Computed values

We ran r²SCAN on a Ga atom (neighbours O at 1.82, 1.82 and 1.88 Å; nearest metal In at 3.14 Å; 1.74 Å from the defect) with the most spin in its sphere at an O vacancy (charge +1; the missing O was bonded to 2 In and 1 Ga; nearest metals Ga at 1.7 Å, In at 2.3 Å, In at 2.3 Å, Ga at 3.3 Å and Zn at 3.3 Å) in InGaZnO4 (amorphous, low density, 4.75 g/cm³) (remark: a learned potential made the glass; this form is never the stable one in HSE06) and found that its s-like net spin within the atom's PAW radius is 0.100 electrons, its p component of the local spin magnetization in the PAW sphere is 0.085 electrons and its d-projected spin population within the atomic PAW sphere is 0.005 electrons.